Computed values

At the rev-vdW-DF2 level, the band of the scissor of OH2 bonded to Y (one mode per cell) at the reacting site before the step Y-O-H* + HfCl4 → Y-O-HfCl3* + HCl (earlier: YCp3 binds at O-H and loses Cp as CpH, then H2O replaces the grafted group's Cp with OH, releasing CpH (twice)) on Q³ α-cristobalite SiO2(101) surface (4.9 SiOH nm⁻²) (lateral cell size 1.6 nm²) (remark: not checked against measurements; one OH had gained or lost an atom beforehand, which the equation doesn't show) shows an infrared intensity per cell for polarization perpendicular to the surface of 22 km/mol.